non-crystalline In–Ga–Zn oxide with [In]:[Ga]:[Zn] = 2:2:1, In atom (bonded to 6 O; to 5 O without the defect; 3.05 Å from the defect) at interstitial H (charge -1; as a hydroxyl; nearest metals In at 2.6 Å, In at 2.8 Å, In at 2.9 Å, Ga at 3.0 Å and In at 3.1 Å)
functional: HSE06 on r2SCAN geometries
remark: such values missed their lab check, which had only other elements; a learned potential made the glass; the structure isn't a minimum in HSE06; metals trap two of the electrons, and in HSE06 such forms are almost never as stable as charge +1; includes a lasting rearrangement of the glass
quadrupole coupling C_Q of ¹¹⁵In: -339 MHz

As dangling bond (backed by one Al, one Ga and one In) near the interface of Al₂O₃ on As-terminated In₀.₅Ga₀.₅As(001), 1.1 Å into the In0.5Ga0.5As from interface 1, the upper As-terminated (001) face of In0.5Ga0.5As against Al2O3, total charge 0, reaction: As-H → bare As + H in a nearby bond
functional: r2SCAN + transition-state theory with a kT/h prefactor
remark: one path at one site in one model; the bonds that change differ from those named; not checked against measurements
log10 of the zero-point-corrected forward rate per second (at 125 °C): -1.4
log10 of the zero-point-corrected forward rate per second (at 400 °C): 4.7
log10 of the zero-point-corrected reverse rate per second (at 125 °C): 8.7
log10 of the zero-point-corrected reverse rate per second (at 400 °C): 10.6

the gas-phase dissociative electron attachment e⁻ + SnMe(OH)2 → SnMe(OH)⁻ + OH
functional: CCSD(T)//ωB97X-D3(BJ)
remark: not checked against measurements
thermochemical threshold energy at 0 K: 1.80 eV

one In atom filling a single Si vacancy 2.5 Å beneath the Ni/Si-terminated (111) facet of NiSi, b < a < c setting
functional: r2SCAN+rVV10 on rescaled rev-vdW-DF2 geometries
remark: the same calculation in rev-vdW-DF2 missed its lab check on pure metals
substitution energy (In taken from gaseous InH3 minus 3/2 H2, Si returned to solid Si): -0.76 eV
segregation energy (from the like site 4.9 Å deep, negative if this site is favored): 0.01 eV